Computed values

## RbMoO3F [P1]
r2SCAN meta-GGA results
volume: 16.6 Å³ per atom

## TlLu(SO4)2 [P-3]
r2SCAN+rVV10 results
density: 5.24 g/cm³
energy above competing phases: 19 meV/atom
cohesive energy: 5.06 eV/atom

## TaTe3 [P21/m]
r2SCAN+rVV10 results
density: 8.28 g/cm³
energy above competing phases: 58 meV/atom
cohesive energy: 4.25 eV/atom
states at Fermi level: 0.26 per eV per atom

## cubic RbNbO3
HSE06 hybrid DFT results
electronic permittivity: 5.44
lowest optical vibration at Γ: -307 cm⁻¹
highest vibration at Γ, with the longitudinal shift: 738 cm⁻¹

## AuPH2 [I-42d]
r2SCAN+rVV10 results
density: 4.92 g/cm³
energy above competing phases: 50 meV/atom
cohesive energy: 3.02 eV/atom

## Ca4ICl3F4 [P4mm]
r2SCAN meta-GGA results
electronic permittivity by r2SCAN: 2.96

## Li2MgPdO3 [Pmmn], temperature: 300, mass of: Pd, mass: 24.3
Boltzmann equation in r2SCAN, with Pd's mass set to 24.3 results
share of the lattice thermal conductivity that is tunnelling between modes at 300 K by the Boltzmann equation in r2SCAN, with one element's mass changed: 4 %
share of the heat-carrying phonons' scattering that is by four-phonon collisions at 300 K by the Boltzmann equation in r2SCAN, with one element's mass changed: 9 %
free path beyond which half of the heat is carried at 300 K by the Boltzmann equation in r2SCAN, with one element's mass changed: 24.5 nm

## Zn4TeS3 [P-43m]
r2SCAN meta-GGA results
formation energy: -0.82 eV per atom

## ZrNi2Si2 [I4/mmm]
GGA-PBEsol results
formation energy: -0.90 eV per atom

## LaZn11 [I41/amd]
r2SCAN meta-GGA results
net magnetic moment: 0.00 μB per atom

## C15 YIr2 [Fd-3m]
isotropic Eliashberg theory in PBEsol results
superconducting temperature by isotropic Eliashberg theory: 0.0 K
expt.: superconducting temperature 2.18 K

## rock-salt RbI
r2SCAN+rVV10 results
net magnetic moment: 0.00 μB per atom

## Hf6RuSn2 [P-62m]
r2SCAN meta-GGA results
volume: 21.0 Å³ per atom

## CuGaSnSe4 [I-4]
r2SCAN meta-GGA results
density: 5.36 g/cm³
energy above competing phases: 7 meV/atom
cohesive energy: 3.38 eV/atom
expt.: CuGaSnSe4 (tetragonal): density 5.49 g/cm³ (directly measured)

## RuSi3As3 [Cm]
r2SCAN meta-GGA results
highest vibration at Γ, without the longitudinal shift: 400 cm⁻¹
lowest optical vibration: 142 cm⁻¹
root-mean-square frequency of the vibrations: 251 cm⁻¹

## Li2CoRhO4 [Pmc21]
r2SCAN+U results
theoretical least direct gap: 1.69 eV